the transition state of the gas-phase addition MoO2I2 + N2H4 → MoO(NH2NH)(OH)I2, singlet path by ωB97X-D3(BJ) → H···N separation in the bond undergoing cleavage 1.31 Å, breaking-bond H-N MBO 0.38, r(Mo–N) for the bond being formed 2.15 Å, MBO of the forming Mo–N bond 0.99, r(H–O) for the bond being formed 1.19 Å, MBO of the forming H–O bond 0.53
reactant complex of the gas-phase reaction NH3 + Si(OH)3(Si(OH)3) → SiH(OH)3 + Si(OH)3(NH2), singlet; second reactant: a molecular model of an oxygen vacancy, which is an Si-Si bond; surface modeled: silica by ωB97X-D3(BJ) → length of the H–N bond that is cleaved in the reaction 1.02 Å, H–N Mayer BO (bond cleaved in the reaction) 0.99, distance between the two Si atoms of the breaking bond 2.33 Å, Si–Si Mayer bond order (breaking bond) 0.87, H-Si bond distance (bond that forms during the reaction) 3.31 Å, MBO(H–Si) for the bond formed during the reaction 0.00
transition state of the gas-phase protolysis Ti(N(CH3)2)4 + CH3OH → Ti(N(CH3)2)3(CH3O) + HN(CH3)2, reaction path with spin multiplicity 1 by ωB97X-D3(BJ) → r(H–N) for the bond being formed 1.42 Å, MBO of the forming H–N bond 0.27
product complex of the gas-phase protolysis Ti(N(CH3)2)4 + N2H4 → Ti(N(CH3)2)3(NH2NH) + HN(CH3)2, in the singlet electronic state by ωB97X-D3(BJ) → H-N bond distance (bond that forms during the reaction) 1.02 Å, MBO(H–N) for the bond formed during the reaction 0.93
transition state for NH$_{3}$ + Si(CH$_{3}$)(OSiH$_{3}$)$_{3}$ → CH$_{4}$ + Si(NH$_{2}$)(OSiH$_{3}$)$_{3}$ in the gas phase, singlet path; second reactant: a molecular model of a methyl; surface modeled: a low-k organosilicate by ωB97X-D3(BJ) → H···N separation in the bond undergoing cleavage 1.17 Å, breaking-bond H-N MBO 0.55, Si···C separation in the bond undergoing cleavage 2.41 Å, breaking-bond Si-C MBO 0.57, r(H–C) for the bond being formed 1.55 Å, MBO of the forming H–C bond 0.37
transition state of the gas-phase protolysis Ti(N(CH3)2)4 + N2H4 → Ti(N(CH3)2)3(NH2NH) + HN(CH3)2, reaction path with spin multiplicity 1 by ωB97X-D3(BJ) → r(H–N) for the bond being formed 1.37 Å, MBO of the forming H–N bond 0.37
[HN(CH$_{3}$)$_{2}$···cyclo-(NHSiH$_{2}$NHSiH$_{2}$)]‡ transition state on the gas-phase pathway to CH$_{3}$N(CH$_{3}$)SiH$_{2}$NHSiH$_{2}$NH$_{2}$, singlet path; second reactant: a molecular model of a silazane ring of two Si; surface modeled: silicon nitride by ωB97X-D3(BJ) → H···N separation in the bond undergoing cleavage 1.14 Å, breaking-bond H-N MBO 0.67, Si···N separation in the bond undergoing cleavage 2.39 Å, breaking-bond Si-N MBO 0.34, r(H–N) for the bond being formed 1.51 Å, MBO of the forming H–N bond 0.31
gas-phase reaction C6H5NH2 + cyclo[NHSiH2NHSiH2] → C6H5NHSiH2NHSiH2NH2, second reactant: a molecular model of a silazane ring of two Si; surface modeled: silicon nitride by ωB97X-D3(BJ) → reacting H-N bond length in reactant 1 1.01 Å, BO_Mayer(H–N) of the reacting bond in reactant 1 0.98
product complex of the gas-phase reaction Zr(N(CH3)2)4 + cyclo[NHSiH2NHSiH2] → Zr(cyclo[NSiH2NHSiH2])(N(CH3)2)3 + HN(CH3)2, singlet; second reactant: a molecular model of a silazane ring of two Si; surface modeled: silicon nitride by ωB97X-D3(BJ) → H-N bond distance (bond that forms during the reaction) 1.02 Å, MBO(H–N) for the bond formed during the reaction 0.93
transition state of the gas-phase reaction Ru(C6H6) + Si(NH2)4 → RuH(NHSi(NH2)3)(C6H6), triplet path; second reactant: a molecular model of an amino group; surface modeled: silicon nitride by ωB97X-D3(BJ) (remark: another of the model's groups binds in the highest saddle, which may lie too low) → H···N separation in the bond undergoing cleavage 1.50 Å, breaking-bond H-N MBO 0.35, r(Ru–H) for the bond being formed 1.66 Å, MBO of the forming Ru–H bond 0.61, r(Ru–N) for the bond being formed 2.03 Å, MBO of the forming Ru–N bond 0.56
gas-phase reaction Mo(CO)5 + SiH3NHSiH3 → MoH(N(SiH3)2)(CO)5, second reactant: a molecular model of an imide bridge; surface modeled: silicon nitride by ωB97X-D3(BJ) (remark: the product's new H bridges the metal and a ligand's carbon) → H···N separation in the product after cleavage of this bond 2.63 Å, residual H···N Mayer bond order in the product after cleavage of that bond 0.05, length of the new molybdenum–hydrogen bond in the reaction product 1.78 Å, product Mayer bond order for the newly created Mo–H bond 0.53, length of the new molybdenum–nitrogen bond in the reaction product 2.15 Å, product Mayer bond order for the newly created Mo–N bond 0.62
the transition state of the gas-phase reaction Mo(CO)5 + SiH3NHSiH3 → MoH(N(SiH3)2)(CO)5, singlet path; second reactant: a molecular model of an imide bridge; surface modeled: silicon nitride by ωB97X-D3(BJ) → H···N separation in the bond undergoing cleavage 1.69 Å, breaking-bond H-N MBO 0.14, r(Mo–H) for the bond being formed 1.70 Å, MBO of the forming Mo–H bond 0.57, r(Mo–N) for the bond being formed 2.23 Å, MBO of the forming Mo–N bond 0.48